DFT results

a collision-limit estimate on r²SCAN-D4//PBE0-D3(BJ) gives the gas-phase reaction BFCl2 → BFCl + Cl (remark: not checked against measurements) a log10 of an upper bound on the high-pressure rate constant in s⁻¹ (200 °C) of -36.9, a log10 of an upper bound on the high-pressure rate constant in s⁻¹ (300 °C) of -27.5 and a log10 of an upper bound on the high-pressure rate constant in s⁻¹ (400 °C) of -20.9. transition-state theory on r²SCAN-D4//PBE0-D3(BJ) predicts that the gas-phase reaction Be(NMe2)2 → BeH(NMe2) + MeN=CH2 (remark: not checked against measurements; the saddle lies below the separated products) has a log10 of the high-pressure rate constant in s⁻¹ (200 °C) of -3.8, a log10 of the high-pressure rate constant in s⁻¹ (300 °C) of -0.7 and a log10 of the high-pressure rate constant in s⁻¹ (400 °C) of 1.5.